Computed values

r²SCAN predicts that cubic TiAlLaSrO6 (F-43m, no. 216) has a volume per atom of 11 Å³ per atom.

rev-vdW-DF2 gives rhombohedral Sn2Cd2Sb3 (R-3m, no. 166) a crystallographic density D_x of 6.91 g/cm3, a ΔE vs. competing phases of 41 meV atom⁻¹ and a density of states at the Fermi level of 0.41 per eV per atom.

r²SCAN predicts that the (211) surface of ErPt2 (Fd-3m) has an E_vac − E_F of 4.1 eV.

linear response in r²SCAN gives orthorhombic Sc3SiS2 (Immm, no. 71) a total EPC strength of 0.23.

vdW-DF3-opt2 predicts that rhombohedral ZrSr2N2 (R-3m, no. 166) has a crystallographic density D_x of 5.08 g/cm3, a ΔE vs. competing phases of 85 meV atom⁻¹ and a density of states at the Fermi level of 0.36 per eV per atom.

r²SCAN+rVV10 gives the (01-1) surface of Sc10O6Se9 (P-1) a surface energy of 0.8 J/m^2.

r²SCAN+rVV10 predicts that monoclinic Mo3Bi2Te3 (C2/m, no. 12) has a volume per atom of 29 Å³ per atom.

r²SCAN predicts that the tetragonal Zn4SbTe2I (110) surface (I-42m, no. 121) has a surface energy of 0.3 J/m^2.

r²SCAN predicts that RhZnIn2 (P42/mnm) has a bulk modulus B_0 of 97 GPa.

r²SCAN+rVV10 gives the (100) surface of Cu3GeS4 (P-43m) a surface energy of 0.8 J/m^2.

r²SCAN predicts that cubic Al7Sr4Si16 (P-43n, no. 218) has a magnetic moment of 0.0 μB per atom.

r²SCAN gives Li8Mg3CdSi4Te16 (P-4) a bulk modulus B_0 of 28 GPa.

r²SCAN gives rhombohedral Pt3ZnO7 (R-3, no. 148) a volume per atom of 12 Å³ per atom.

r²SCAN predicts that rhombohedral IrTa2C (R-3m, no. 166) has a formation energy of -0.6 eV per atom.

LAK predicts that K2LiVSi2 (P-4m2) (remark: the magnetic order is undecided) has a largest site-resolved magnetic moment of 1.19 μ_B, a saturation magnetization of 0.00 T, an abs((N_↑ − N_↓)/(N_↑ + N_↓)) at E_F of 0.00 % and a lowest energy among non-FM spin configurations, referenced to FM of -5 meV per magnetic atom.

r²SCAN gives rhombohedral AlIn3Zn4P4Te4 (R3m, no. 160) a modulus of elasticity in shear of 30 GPa and an elastic modulus of 78 GPa.

r²SCAN predicts that the hexagonal Sc4Y2O9 (11-20) surface (P6_3cm, no. 185) has a surface energy of 1.1 J/m^2.

r²SCAN predicts that hexagonal Ru3Tc2C (P-6m2, no. 187) has a formation energy of 0.0 eV per atom.

r²SCAN predicts that Al7BN8 (P3m1) has a d_h of 1.1 pC/N, an algebraically smallest principal piezoelectric strain constant under a polar-axis field of -1.9 pC/N, a largest shear piezoelectric strain constant of 5.9 pC/N, a maximum thickness-shear mode (TSM) coupling k² of 6.1 % and a piezoelectric sensing figure of merit of a clamped film of 10.8 GV/m.

r²SCAN predicts that cubic ZrSc3N4 (Pm-3m, no. 221) has an electrical resistivity of a square nanowire 8 nm wide at 300 K (r2SCAN) of 25.3 micro-ohm cm.

r²SCAN+rVV10 gives Cu2ZrTe3 (C2/m) a magnetic moment of 0.0 μB per atom.

r²SCAN predicts that the monoclinic MgSr2TeO6 (100) surface (C2/m, no. 12) has a surface energy of 1.4 J/m^2.

phonons alone in r²SCAN, at 300 K predicts that tetragonal CrB (I41/amd) (spin-orbit: if heavy) has a resistivity due to phonon scattering at 300 K, calculated with the r2SCAN functional and any correction for spin-orbit interaction of 14.16 micro-ohm cm and a r2SCAN electron mean free path at 300 K, including any spin-orbit correction of 7.1 nm.

r²SCAN predicts that GeSeS (I212121) has a bulk modulus B_0 of 22 GPa.

r²SCAN predicts that the rhombohedral MgGeSe2 (10-14) surface (R-3m, no. 166) has a surface energy of 0.2 J/m^2.

a photodiode's simulation (drift-diffusion, with HSE06's gap and carriers and r²SCAN+rVV10's spectrum) gives orthorhombic AlGe8Sb (Pmn2_1, no. 31) (wavelength: 940, thickness: 800, diameter: 10, bias: 2.8, gap: HSE06, bands: hse06) a bandwidth (BW) as a photodiode of 86.44 GHz, a quantum efficiency under 940 nm illumination of 90 %, a bandwidth-efficiency product of 77.59 GHz and a photocurrent density at saturation of 35421.2 A/cm².

r²SCAN+rVV10 gives rhombohedral SnCd3Hg3TlSb3Se12 (R3, no. 146) a crystallographic density D_x of 6.14 g/cm3, a ΔE vs. competing phases of 26 meV atom⁻¹ and a cohesive energy (E_coh) of 2.70 eV per atom.

r²SCAN+rVV10 gives cristobalite-like GeSe2 (I-42d, no. 122) a maximum directional lattice thermal conductivity at 300 K from the Boltzmann transport equation with r2SCAN of 4.75 W m⁻¹ K⁻¹.

HSE06 predicts that trigonal Sn2Ga6GeSe9 (P31m, no. 157) has a calculated bandgap of 1.4 eV.

r²SCAN predicts that the triclinic Ta6O (1-10) surface (P-1, no. 2) has a surface energy of 2.4 J/m^2.

PBEsol, with independent particles gives rhombohedral Ni3N (R-3c, no. 167) (gap: HSE06, wavelength: 248, period: 100, width: 30, height: 150) a n_film(248 nm) of 1.57 and a k (film, λ = 248 nm) of 2.24.

r²SCAN predicts that orthorhombic MoTa2CN2 (Amm2, no. 38) has a ρ_ph(300 K) along the best-conducting direction (r2SCAN) of 23.22 micro-ohm cm, a resistivity anisotropy ρ_max/ρ_min (r2SCAN) of 1.65, an electrical resistivity due to phonon scattering at 77 K, calculated with Ziman's formula and the r2SCAN functional of 2.30 micro-ohm cm, a phonon-limited (1/ρ)(dρ/dT) at T = 300 K from r2SCAN of 0.491 % per K, a r2SCAN Drude scattering time τ at 300 K of 46.4 fs and an unscreened plasma frequency ω_p from the r²SCAN functional of 1.85 eV.